DFT results

| crystal | space group | system | measured | theory | remark | result |
|---|---|---|---|---|---|---|
| monoclinic Ge5Si9 | C2, monoclinic | +0.8% biaxial strain in the (001) plane | - | GFN1-xTB (tight binding) | doubtful: the gap is so narrow that the bands may be inverted | direction-averaged hole mass mh (harmonic mean) 0.260 m_0 |
| monoclinic Ga3P2As | Cc, monoclinic | -2% biaxial strain in the (001) plane | - | PBE | - | direction-averaged hole mass mh (harmonic mean) 0.166 m_0; strain energy per atom 9.800 meV/atom; average of the two in-plane principal stresses (tension taken as positive) -3.654 GPa |
| monoclinic strontium scandium bismuth oxide Sr2ScBiO6 | C2/c, monoclinic | - | - | vdW-DF-cx | doubtful | direction-averaged hole mass mh (harmonic mean) 1.589 m_0 |
| trigonal potassium platinum carbide K2PtC2 | P-3m1, trigonal | +2% biaxial strain in the (0001) plane, other dimensions held | - | PBE | doubtful | direction-averaged hole mass mh (harmonic mean) 0.498 m_0 |
| monoclinic SnSi2C3 | Cm, monoclinic | -1.5% biaxial strain in the (001) plane | - | PBE | - | direction-averaged hole mass mh (harmonic mean) 0.462 m_0; strain energy per atom 7.839 meV/atom; average of the two in-plane principal stresses (tension taken as positive) -6.984 GPa |
| anatase TiO2 | - | -2% biaxial strain in the (100) plane | unstrained TiO2 (anatase, I41/amd): hole mass 0.8 m_e (298 K) | r2SCAN | - | direction-averaged hole mass mh (harmonic mean) 1.442 m_0; strain energy per atom 9.596 meV/atom; average of the two in-plane principal stresses (tension taken as positive) -7.103 GPa |
| hexagonal In2BN3 | P63mc, hexagonal | - | - | r2SCAN | - | direction-averaged hole mass mh (harmonic mean) 0.247 m_0 |
| tetragonal ordered Ba0.5Sr0.5TiO3 | P4/mmm, tetragonal | - | - | PBEsol | doubtful | direction-averaged hole mass mh (harmonic mean) 1.105 m_0 |
| monoclinic ZrHfSiO6 | P2, monoclinic | at 1.5 GPa | - | optB88-vdW | doubtful | direction-averaged hole mass mh (harmonic mean) 2.342 m_0 |
| trigonal InAl2Sb2As | P3m1, trigonal | - | - | LDA | doubtful: the gap is so narrow that the bands may be inverted | direction-averaged hole mass mh (harmonic mean) 0.090 m_0 |
| Ba3ZrTi2O9 | Pmm2 | -1.6% uniaxial strain along [010] | - | PBEsol | doubtful | direction-averaged hole mass mh (harmonic mean) 1.301 m_0 |
| monoclinic Zr3GeO8 | P2/m, monoclinic | - | - | LDA | - | direction-averaged hole mass mh (harmonic mean) 1.964 m_0 |
| trigonal ordered In0.75Ga0.25Te0.5S0.5 | P3m1, trigonal | +0.75% biaxial strain in the (0001) plane | - | r2SCAN | - | direction-averaged hole mass mh (harmonic mean) 0.307 m_0 |
| orthorhombic ordered Sn0.5Ge0.5N | Ima2, orthorhombic | +1.5% biaxial strain in the (001) plane, other dimensions held | - | PW91 | - | direction-averaged hole mass mh (harmonic mean) 0.655 m_0; strain energy per atom 4.564 meV/atom; average of the two in-plane principal stresses (tension taken as positive) 3.118 GPa |
| monoclinic ordered InGa0.5Al0.5O3 | Cm, monoclinic | - | - | PBE | doubtful | direction-averaged hole mass mh (harmonic mean) 0.683 m_0 |
| tetragonal In2BAlN4 | I-4, tetragonal | - | - | PBEsol | - | direction-averaged hole mass mh (harmonic mean) 1.066 m_0 |